Calculated properties

At the r²SCAN+rVV10 level, Al₃In₂As₂Sb₃ (space group Cm, No. 8) (remark: doubtful: it includes the strain energy of another functional's geometry) shows an enthalpy of mixing ΔH_mix from the Cm end members In₅As₂Sb₃ and Al₅As₂Sb₃ of 2.623 meV per atom.